First-principles data

Formula  Space group  Case  Method  Remark  Result  measured
tetragonal AsCdCl3Mg2  P4/mmm  -  GGA-PBE  -  ΔHf -1.12 eV/atom  -
CdSiO2  P-6m2  -  rev-vdW-DF2  -  theoretical density 5.531 g/cm3; average distance from each atom to its closest neighbor 1.886 Å; unit-cell edge length a 3.275 Å; c-axis length 11.15 Å; mean first-shell distance at the O site 1.837 Å  -
tetragonal CuO2Sn  P4mm  -1.5% isotropic strain within the (001) plane  rev-vdW-DF2  -  atomic volume 15.9 Å³/atom  -
cubic Mg3Sb4Y2  P-43m  -  MACE-MPA-0 (machine-learned potential)  -  ΔHf -0.45 eV/atom  -
GeSb2SeTe3  -  two-dimensional structure, biaxially strained in plane by -0.5%  GGA-PBEsol  -  strain energy 0.419 meV per atom; average in-plane stress σ2D (+ tensile, − compressive) -0.596 N/m  -
Hf2NbN3  P-3m1  +1.5% uniaxial strain along [0001]  GGA-PBEsol  -  average Poisson strain -0.472 %  -
rhombohedral Bi2Te3  R-3m  +2.4% biaxial strain in (0001), no Poisson relaxation  PBE+D3  -  calculated minimum direct band gap 0.185 eV  unstrained Bi2Te3 (R-3m): smallest direct gap = 0.18 eV
Mg3MnZn2O6  P3m1  P3m1 order with 25% unlike pairs  GGA-PBEsol  not the ground state  unit-cell edge length a 3.280 Å; c-axis length 15.53 Å; theoretical density 4.068 g/cm3; average distance from each atom to its closest neighbor 1.982 Å  -
trigonal AlGaInSb3  P3m1  +3.6% [11-20] uniaxial strain  r²SCAN  doubtful: the gap is so narrow that the bands may be crossed or inverted  calculated energy band gap 0.10 eV  -
cubic Au2Na  Fd-3m  -  GGA-PBE  -  calculated energy band gap 0.00 eV  -
rhombohedral LiO3Ta  R-3c  -  HSE06  -  calculated minimum direct band gap 4.874 eV  LiO3Ta (R3c): smallest direct gap = 4.9 eV (298 K)
tetragonal KLiTe  P4/nmm  +1.5% isotropic strain within the (001) plane  GGA-PBEsol  doubtful  harmonic average of the effective mass of holes over crystal directions 0.618 m0  -
tetragonal CaCl2H2Rb2  P4/mmm  -  LDA  -  electron effective mass m* 0.90 m0  -
RuNiSi4  R-3m  at 2.5 GPa  GGA-PBEsol  -  near-Fermi-level density of states (DOS, window half-width ≈ 0.2 eV) 0.344 states/eV per atom  -
HgZnSnS4  I-4  -1.5% uniaxial strain along [110]  HSE06@PBE  -  calculated energy band gap 2.18 eV  -
orthorhombic CMoSiW  Pmm2  -  GGA-PBE  -  unit-cell edge length a 2.943 Å; lattice constant b 3.060 Å; c-axis length 5.772 Å; theoretical density 10.22 g/cm3; average distance from each atom to its closest neighbor 2.290 Å; minimum first-shell distance around Mo 2.211 Å  -
cubic Al3N4Sc  Pm-3m  -  GGA-PBE  -  calculated energy band gap 2.12 eV  -
monoclinic GeIr4Si3  Pm  -  PET-OMat-S (machine-learned potential)  -  ΔHf -0.59 eV/atom  -
ScAl3C3  P63/mmc  -  PET-OMAD-S (machine-learned potential)  -  ΔHf -0.38 eV/atom  -
orthorhombic AlB3N4  Imm2  at 1.5 GPa  PBEsol+D3(BJ)  -  atomic volume 8.9 Å³/atom  -
SeTeW  -  two-dimensional structure  r²SCAN  -  calculated energy band gap 1.62 eV  -
tetragonal CGe2SnZr2  I-4m2  -1.5% isotropic strain within the (001) plane  GGA-PBE  -  atomic volume 24.1 Å³/atom  -
orthorhombic FeMnNiO4  Imma  at 7.5 GPa  GGA-PBEsol  -  unit-cell edge length a 5.743 Å; lattice constant b 5.760 Å; c-axis length 8.040 Å; theoretical density 5.831 g/cm3; average distance from each atom to its closest neighbor 1.887 Å; minimum first-shell distance around Fe 1.856 Å  -
AlC2Ti3 MAX phase  -  -3% isotropic strain within the (0001) plane  r²SCAN  -  atomic volume 12.1 Å³/atom  -